{"compound": "Pb6InNa", "space_group": "P-6m2", "method": "isotropic Eliashberg theory in r2SCAN", "isotropic Eliashberg T_c (r2SCAN) [K]": 5.8}
{"compound": "In2Ru2AcB", "space_group": "P4/mmm", "method": "isotropic Eliashberg theory in r2SCAN", "isotropic Eliashberg T_c (r2SCAN) [K]": 0.0}
{"compound": "ZnRu2B", "space_group": "Amm2", "method": "isotropic Eliashberg theory in r2SCAN", "isotropic Eliashberg T_c (r2SCAN) [K]": 0.0}
{"compound": "Hf2IrSi2", "space_group": "P4/mbm", "method": "isotropic Eliashberg theory in r2SCAN", "isotropic Eliashberg T_c (r2SCAN) [K]": 0.0}